Calculated properties

DD-PBE0 on HSE06 geometries gives B on Si's site next to C on N's site in beta-Si3N4 [P63/m] (charge -1, spin 1/2, on the N site with 3 Si at a mean 1.73 Å, about Cs symmetry, nucleus: N with 3 Si at 1.73 to 1.75 Å, 2.95 Å from the atom with the most spin, mean of 2 alike) a ¹⁴N isotropic hyperfine coupling constant of 3.06 MHz, a nitrogen-14 anisotropic hyperfine parameter (A∥ − a)/2 of 0.74 MHz, a quadrupolar coupling constant CQ for nitrogen-14 of -2.32 MHz and an atomic spin population (Voronoi partitioning) of 0.011 electrons.